Formula	Case	Theory	Remark	C_Q(¹⁷O) [MHz]	Electric field gradient asymmetry parameter
InGaZnO$_4$ (amorphous, quench rate = 270 K/ps)	O atom (neighbours Ga at 2.04 Å (which has 5 O), In at 2.08 Å (5 O), Zn at 2.17 Å (5 O), In at 2.21 Å (5 O); 3.84 Å from the defect) at an O vacancy holding one H (charge +1; as H on metal; the missing O was bonded to 2 In and 1 Ga; nearest metals Ga at 1.9 Å, In at 2.3 Å, In at 2.6 Å, Zn at 2.8 Å and In at 3.1 Å)	HSE06 on r²SCAN geometries	such values missed their lab check; a learned potential made the glass	-2.31	0.76